Crystal & System & Functional & Remark & Defect level (+2/0) above E_V of a-In2O3 [eV] & Trap level (+2/0) below E_C of a-In2O3 [eV] & Defect level (+2/0) above E_V of a-HfO2 [eV] & Trap level (+2/0) below E_C of a-HfO2 [eV] \\
\hline
interstitial O atom in the vicinity of the a-HfO2/a-In2O3 interface & d = 1.4 Å from interface 1 into a-In2O3, first shell: 2 In / 1 O (charge +2), 4 In (charge -2) & HSE06 & one site in one model; the glass itself may hold the carrier; includes a wider rearrangement of the stack; the defect moves or rebonds away from this site; not converged with the cell's size; its depth differs with its charge; this method missed its lab check & 1.31 & 0.73 & 1.58 & 3.97 \\